Computed values

Crystal; Space group; System; Functional; Remark; Result
gaseous Ti(OH); -; name: hydroxotitanium; r²SCAN-D4//ωB97X-D3(BJ); "not checked against measurements; a ground state's spin is unsure"; "vertical ionization energy 6.63 eV; vertical electron affinity 0.54 eV; adiabatic electron affinity 0.58 eV"
zinc monoselenide (ZnSe); -; silicon dopant on a zinc site; DFT (r2SCAN); -; "Bader charge of the Si atom (defect charge +2) 2.14 e; Bader charge of the Si atom (defect charge +1) 1.17 e; Bader charge of the Si atom (defect charge 0) 0.82 e"
CCHCHCHCC on O-precovered Ir(111) (5.8 O/nm²); -; cell cross-section 1.03 nm^2; rev-vdW-DF2; -; "shortest bond from adsorbate C to surface Ir 1.98 Å; longest C-C bond length within the adsorbate 1.42 Å; C-H bond length within the adsorbate 1.09 Å"
acetylacetonate transfer from adsorbed Al(acac) to the Cu(111) surface to leave a bare Al adatom; -; acac: acetylacetonate; optB88-vdW//rev-vdW-DF2; the same calculation in rev-vdW-DF2 missed its lab check; activation barrier from the adsorbed reactant 2.33 eV
the gas-phase dissociative ionization e⁻ + IrOI → IrI⁺ + O + 2 e⁻; -; -; PBE0-D3(BJ)//ωB97X-D3(BJ); "not checked against measurements; a ground state's spin is unsure"; thermochemical threshold energy at 0 K 13.28 eV
monoclinic hafnium(IV) oxide; -; lead dopant on a hafnium site; hybrid DFT (HSE06); "spin-orbit coupling matters here, and is left out; the host's gap may be too narrow"; "transition level above valence band (0/-2) 3.19 eV; transition level below conduction band (0/-2) 2.49 eV"
gas-phase ligand exchange Mo((CH3)3CN)2(N(CH3)2)2 + Si2H6 → MoH((CH3)3CN)2(N(CH3)2) + CH3N(CH3)SiH2SiH3; -; -; transition-state theory with Eckart tunneling on ωB97M-V//ωB97X-D3(BJ); not checked against measurements; "log10 of the rate constant in cm³ molecule⁻¹ s⁻¹ (100 °C, high-pressure limit) -23.1; log10 of the rate constant in cm³ molecule⁻¹ s⁻¹ (200 °C, high-pressure limit) -21.8; log10 of the rate constant in cm³ molecule⁻¹ s⁻¹ (300 °C, high-pressure limit) -20.9; log10 of the rate constant in cm³ molecule⁻¹ s⁻¹ (400 °C, high-pressure limit) -20.2"
aqueous conversion of [Pb(HO2)(H2O2)(OH)] (distorted trigonal pyramidal, singlet, ligand bound by 1 O and 1 OH, protonated at O ×2 and coordinated O) to [Pb(HO2)2(H2O)2] (seesaw, singlet, ligand bound by 2 O, protonated at O ×2); -; "balanced by liquid water; ligand, in any protonation state: peroxide"; r²SCAN-D4/SMD//B3LYP-D4 with no outer waters; not checked against measurements; standard Gibbs energy change at 25 °C 4.9 kJ/mol
CHC(ads) → C2(ads) + H(ads) on Si-terminated NiSi2(111); -; -; harmonic transition-state theory on r²SCAN+rVV10//rev-vdW-DF2; the same calculation in rev-vdW-DF2 missed its lab check on barriers; "log10 of the forward rate constant in s⁻¹ (200 °C) 0.7; log10 of the forward rate constant in s⁻¹ (300 °C) 2.9; log10 of the forward rate constant in s⁻¹ (400 °C) 4.4; log10 of the backward rate constant in s⁻¹ (300 °C, per site at unit coverages) 5.4"
Si(001)-(2×1)-H surface with the in-plane lattice strained −1.5% from its unstrained value; -; reaction H* + H* → H2(g) (recombinative desorption) at the two atoms of one dimer (Si-H and Si-H), periodic surface cell, 2.29 nm²; transition-state theory on HSE06-D3(BJ)//r²SCAN+rVV10; r2SCAN+rVV10 missed its lab check on barriers; "log10 of the rate constant of crossing the barrier in s⁻¹ (400 °C) -6.0; log10 of the rate constant of crossing the barrier in s⁻¹ (600 °C) -1.5; log10 of the rate constant of crossing the barrier in s⁻¹ (800 °C) 1.3; log10 of the rate constant of crossing the barrier in s⁻¹ (1000 °C) 3.2"
asymmetric 55.9° tilt grain boundary about [110], (-1 1 11)/(-7 7 5) in bcc Mo; -; -; DFT (r2SCAN); -; radius of the largest interstitial hole, to the nearest nucleus 2.20 Å
amorphous Si2N2O functionalized with NH2 at 1.7/nm², OH at 3.4/nm² and NH at 3.4/nm²; -; MoF6 adsorbed, simulation cell cross-section 1.18 nm²; r²SCAN+rVV10; "includes a surface proton's move; one patch of a glass that a learned potential made; the slab has a lower form"; "change in the cell's dipole moment on adsorption (positive if its positive end points outward) -0.70 e Å; zero-point correction to the adsorption energy 0.11 eV; harmonic entropy of adsorption (250 °C, 1 bar) -202 J/(mol K)"
corundum (aluminum(III) oxide); -; bismuth dopant on an aluminum site, charge +2, atom: O with 3 Al at 1.87 to 2.05 Å and 1 Bi at 2.01 Å, 2.0 Å from the defect; PBEsol ΔSCF on r²SCAN geometries; such values missed their lab check; core-level O 1s binding-energy shift (relative to the perfect crystal) 1.37 eV
amorphous ternary oxide containing indium and gallium in a mole ratio of 1 to 1; -; "O atom (bonded to 3 In and 1 Ga; 3.14 Å from the defect) at an O vacancy (charge +2; the missing O was bonded to 2 In and 1 Ga; nearest metals In at 2.2 Å, In at 2.2 Å, Ga at 2.3 Å, Ga at 3.5 Å and Ga at 3.5 Å)"; LAK on r²SCAN geometries; "such values missed their lab check; a learned potential made the glass"; quadrupole coupling C_Q of ¹⁷O 3.13 MHz
cadmium(II) telluride (CdTe); F-43m; 30° partial dislocation of Shockley type, Burgers vector 1/6⟨112⟩, line along ⟨110⟩, glide plane (111), core structure: glide set, unreconstructed, dipole array with cores 22 Å apart; dielectric-dependent r²SCAN hybrid on r²SCAN geometries; the same calculation in HSE06 missed its lab check; "highest filled level above the bulk valence band (over both cores, with a bulk gap of 1.82 eV) 0.39 eV; lowest empty level above the bulk valence band (over both cores, with a bulk gap of 1.82 eV) 1.75 eV"
bare amorphous InGaZnO4; -; "surface Zn atom (bonded to 3 O, and to O of the adsorbate; 1.7 Å below the adsorbate-free surface's top heavy atom) beside intact adsorbed HCOOH, coverage 0.86 per nm²"; PBEsol ΔSCF on r²SCAN+rVV10 geometries; "its lab check passed, but had no case like this; one small patch, and a learned potential made the glass; its calibration, in a metal, may not carry over; at best metastable, as a reacted form is lower"; core-level Zn 2p3/2 binding energy (from the vacuum level of the adsorbate-free surface, calibrated to one measured line) 1027.46 eV